First-principles data

Q: What does r²SCAN+D3(BJ) give for the (100) facet of ordered Mg<sub>0.75</sub>Zn<sub>0.25</sub>O (space group No. 44) (5.2 Å film)?
A: The electron affinity (EA) is 2.5 eV.

Task: estimate the LDA result for the (100) surface of SrPb2F6 (space group Immm) (8.3 Å film).
Answer: electron affinity (EA) 1.8 eV

Q: What does PBEsol give for Ta2Nb2MoP5 (space group P-6m2)?
A: The electronic DOS in a window of about ±0.4 eV centered on the Fermi energy is 0.302 states/eV per atom.

Q: What does rSCAN give for stannite-type copper zinc silicon sulfide?
A: The theoretical largest energy gap near the Fermi level is 1.652 eV and the theoretical occupied-unoccupied gap is 1.652 eV.
As measured, Cu2ZnSiS4 (orthorhombic, wurtzite-derived, Pmn21) has a band gap of 2.94 eV.

Task: estimate the r²SCAN+rVV10 result for the (010) surface of Y6PSe3S2 (space group C2/m) (5.9 Å film) (remark: doubtful).
Answer: electronic DOS in a window of about ±0.2 eV centered on the Fermi energy 0.520 states/eV per atom

Q: What does M05 give for neutral antisite aluminum on the phosphorus sublattice (AlP) (next to 4 Al) in ordered Ga<sub>0.5</sub>Al<sub>2.5</sub>N<sub>2</sub>P (space group No. 156) (36-atom cell) (remark: doubtful)?
A: The theoretical largest energy gap near the Fermi level is 0.679 eV and the theoretical occupied-unoccupied gap is 0.679 eV.

Q: What does HSE06 give for the (010) facet of Pb<sub>3</sub>CdSnTe<sub>5</sub> (space group No. 8) (4.5 Å film)?
A: The theoretical band gap is 1.7 eV.

Task: estimate the PET-OMat-S (machine-learned potential) result for a lead substitutional on tantalum (PbTa) (next to 4 N and 2 O) in TaNO (space group No. 12) (1 in 16).
Answer: energy of substitution 7.4 eV

Q: What does LDA give for Ba<sub>3</sub>Ag<sub>7</sub>In<sub>2</sub> (space group No. 166) (remark: doubtful: it includes the strain energy of another functional's geometry)?
A: The E<sub>f</sub> is -0.2 eV/atom.

Task: estimate the HSE06 result for a neutral tellurium vacancy (VTe) (site 9 of 10) in ordered Mg<sub>0.1</sub>Cd<sub>0.1</sub>Zn<sub>0.8</sub>Te (space group No. 1) (40-atom cell, from the pure elements) (remark: doubtful: it includes the strain energy of another functional's geometry).
Answer: defect formation enthalpy ΔH<sub>f</sub> 3.3 eV

Q: What does PET-OMAD-S (machine-learned potential) give for neutral antisite aluminum on the zinc sublattice (AlZn) (site 1 of 2) in Zr<sub>4</sub>Zn<sub>3</sub>Al (space group No. 123) (32-atom cell, from the pure elements)?
A: The defect formation enthalpy ΔH<sub>f</sub> is -0.3 eV.

Task: estimate the SevenNet-l3i5 (machine-learned potential) result for a neutral magnesium vacancy (VMg) (site 3 of 3) in ordered Li<sub>2</sub>MgSi<sub>0.5</sub>Ge<sub>0.5</sub> (space group No. 35) (32-atom cell, from the pure elements).
Answer: defect formation enthalpy ΔH<sub>f</sub> -0.3 eV